DFT results

* Mo3Si [Pm-3n], free-standing 1.41 nm thick (100) film, 11 atomic layers, both faces Mo/Si-terminated, 300 K, current along the less conductive in-plane <100> axis, by projection on atomic spheres: r²SCAN share of the ballistic conductance (layer 7 from the top, Mo/Si) 8.1 %, share of the ballistic conductance (layer 8 from the top, Mo) 4.8 %, share of the ballistic conductance (layer 9 from the top, Mo/Si) 12.8 %, share of the ballistic conductance (layer 10 from the top, Mo) 9.0 %, share of the ballistic conductance (layer 11 from the top, Mo/Si) 15.4 %
* shorted MFM stack of RuAl(110)/o-Hf0.5Zr0.5O2(001) (Pca21)/RuAl(110), 8 cation planes thick, ordered alloy, CsCl-type RuAl strained to fit the film, abrupt single-domain model, polarization counted from cubic fluorite, with 1/2 O added and 1/2 H added for each outermost cation at its top interface, polarized away from the top interface, at the interface that the polarization points away from: r²SCAN+rVV10 (remark: not checked against measurements) areal density of contacts from the film's Zr to the electrode's Ru 5.0 per nm², shortest length of contacts from the film's Zr to the electrode's Ru 2.97 Å, mean length of contacts from the film's Zr to the electrode's Ru 3.36 Å, areal density of contacts from the film's Hf to the electrode's Al 2.5 per nm², shortest length of contacts from the film's Hf to the electrode's Al 3.03 Å, mean length of contacts from the film's Hf to the electrode's Al 3.07 Å
* NbC [Fm-3m], manganese at an interstitial site: optB86b-vdW on r²SCAN geometries magnetic moment of Mn 0.52 μB
* H12Si108 model of a-Si:H with 10% H, one Kr atom: transition-state theory on rev-vdW-DF2 on r²SCAN+rVV10 geometries (remark: not checked against measurements; a learned potential made the glass; uncertain by an order of magnitude or more; a real film may be far more permeable; in some cells a lower path may be missing) log10 of the permeability in mol/(m s Pa) (dilute gas, 25 °C, median over 5 cells) -89.9, log10 of the permeability in mol/(m s Pa) (dilute gas, 200 °C, median over 5 cells) -62.0, log10 of the permeability in mol/(m s Pa) (dilute gas, 400 °C, median over 5 cells) -47.9
* rutile SnO2 [P42/mnm], Cr on Sn's site, net spin 2 μB at charge +2 and 1 μB at charge +1: HISS (remark: the spin is unsure; such barriers missed their lab check, and real ones can be far lower) classical capture barrier from the configuration-coordinate curves (electron capture at charge +2) 0.60 eV, Marcus capture barrier (electron capture at charge +2) 0.55 eV, classical capture barrier from the configuration-coordinate curves (hole capture at charge +1) 0.02 eV, Marcus capture barrier (hole capture at charge +1) 0.02 eV
* rhombohedral LaAlO3, scandium replacing aluminum, total magnetic moment 1 μB for q = +1 and 0 μB for q = 0: DD-r²SCAN (remark: such values missed their lab check) effective phonon energy (charge +1, along the +1/0 configuration coordinate) 30 meV, relaxation energy (charge 0, from the geometry of charge +1) 1.31 eV, Huang Rhys factor (charge 0, from the geometry of charge +1) 32, effective phonon energy (charge 0, along the +1/0 configuration coordinate) 36 meV, emission width at 0 K (electron capture at charge +1) 0.60 eV
* ZnTe:In (F-43m, N_In = 2.8×10²⁰ cm⁻³, 1.56% of Zn sites), neutral dopant repeated periodically, cell clamped at the dopant-free r2SCAN+rVV10 lattice, SO coupling ignored: r²SCAN (remark: not checked against measurements; its carriers are neither clearly free nor bound) shift of the valence band edge on doping (aligned at the host's cores) -0.001 eV, spectral weight kept by the valence band edge 99 %, share of the valence band edge on In 0.2 %, spin splitting of the valence band edge (minority minus majority) 0.005 eV
* Al(CH3CH(CH2)CH3)3* -> Al(CH3CH(CH2)CH3)2* + CH3CH(CH2)CH3* on Al/Ni-terminated NiAl(110) with 7.3×10¹⁴ CO cm⁻² preadsorbed, cell cross-section 1.64 nm^2: r²SCAN+rVV10//rev-vdW-DF2 (remark: the same calculation in rev-vdW-DF2 missed its lab check on clean surfaces' barriers; it may split as it lands; the barrier may be far too high, as the top wasn't joined to the reactant; no saddle, as the path falls straight to the products) energy of the proposed path's top above the adsorbed reactant 0.72 eV
* hydroxyl-covered m-HfO2(-111) with terminal OH at 2.3/nm², bridging OH at 2.3/nm² and H2O at 2.3/nm², C atom (bonded to 2 H, C and S) of intact adsorbed EtSH, surface coverage 0.76 nm⁻²: PBEsol ΔSCF on r²SCAN+rVV10 geometries (remark: its lab check passed, but had no case like this) core-level C 1s binding energy (from the vacuum level of the adsorbate-free surface, calibrated to one measured line) 290.54 eV
* short-circuited metal-insulator-metal stack (metal: Pt(111), insulator: wurtzite AlN(0001)), 8 cation planes thick, fcc Pt strained to fit the film, abrupt single-domain model, with 1 N added for each outermost cation at its top interface, polarized away from the top interface: r²SCAN+rVV10 (remark: the same calculation in HSE06 missed its lab check; an electrode reconstructed) electron barrier (interface that the polarization points away from) 4.04 eV, electron barrier (interface that the polarization points toward) 3.53 eV, hole barrier (interface that the polarization points away from) 0.88 eV, hole barrier (interface that the polarization points toward) 1.38 eV
* amorphous In-Ga-Zn oxide (In:Ga:Zn = 2:1:1), O atom (bonded to 1 In and 2 Ga; 3.18 Å from the defect) at an O vacancy with one H 2.2 Å away (charge -1; as H on metal; the missing O was bonded to 1 In and 2 Ga; the metals nearest to the vacant site are Ga at 1.0 Å, Ga at 1.8 Å, In at 2.7 Å, In at 3.0 Å and Zn at 3.4 Å): r²SCAN (remark: such values missed their lab check; a learned potential made the glass; metals trap two of the electrons, and in HSE06 such forms are almost never as stable as charge +1) quadrupole coupling C_Q of ¹⁷O -3.57 MHz, field-gradient asymmetry η 0.41
* (Pb, Ta) co-doped rutile TiO2 with 1 Pb and 2 Ta on Ti sites in 16 formula units, minimum-energy configuration among those examined, symmetry P1, at zero applied stress: DD-PBE0 on r²SCAN+rVV10 geometries (remark: not checked against measurements; the rutile cell can't hold a distortion that may lower it) calculated band gap 1.64 eV
* pristine In0.5Ga0.5As(110), C atom (bonded to O and 2 C) of intact adsorbed hexafluoroacetylacetone (enol), surface coverage 0.69 nm⁻²: r²SCAN+rVV10 (remark: the alloy is an ordered stand-in) bond length C-O 1.32 Å, shortest bond length C-C 1.34 Å, longest bond length C-C 1.52 Å, height above the adsorbate-free surface's top heavy atom 1.7 Å
* an extra W atom in borosilicate glass with four B to 15 Si, charge 0, mean over cells: r²SCAN (remark: not checked against measurements; the glass is a bond-switching model; a saddle is unconfirmed) barrier to migrate 10 Å from its lowest site 3.72 eV
* a shorted capacitor of polar (Pca21) Hf0.5Zr0.5O2 (001) on Ti-ended TiN(111) and under Pd(111), 8 cation planes thick, ordered alloy, rock-salt TiN and fcc Pd strained to fit the film, abrupt single-domain model, polarization counted from cubic fluorite, at the bottom electrode: RPBE on r²SCAN+rVV10 geometries (remark: the same calculation in r2SCAN+rVV10 missed its lab check; the top electrode is strained by up to 5.4%; includes any change in the interface's bonding) change in the electron barrier on polarization switching (pointing away from the electrode minus toward it) 0.72 eV
* MeCpH adsorbed on Al-terminated D023-ZrAl3(110), MeCpH: 1-methylcyclopentadiene: rev-vdW-DF2 (remark: this method missed its lab check) adsorption energy (negative if bound) -1.16 eV, formation energy (against CH4(g) and H2(g)) 5.32 eV